According to r2SCAN, C-doped Σ9 (221)[1$\bar{1}$0] symmetric tilt grain boundary of fcc Cu (one impurity atom per 0.77 nm²) (remark: not checked against measurements) has a free surface segregation energy E$_{seg}$ (bulk Cu interstitial reference, most stable site on either fracture surface, exothermic negative) of -0.48 eV.